{"compound": "rocksalt scandium monoselenide", "method": "DFT-r2SCAN", "resistivity at 300 K of a square wire 8 nm wide in r2SCAN, with any correction for spin-orbit coupling [μΩ cm]": 62.6, "Drude lifetime of the electrons at 300 K [fs]": 2.43, "phonon-limited resistivity at 77 K by Ziman's formula in r2SCAN, with any correction for spin-orbit coupling [μΩ cm]": 11.58, "plasma energy in r2SCAN [eV]": 6.01, "rise of the phonon-limited resistivity with temperature at 300 K in r2SCAN, with any correction for spin-orbit coupling [% per K]": 0.345, "ratio of the highest to the lowest resistivity by direction in r2SCAN, with any correction for spin-orbit coupling": 1.00}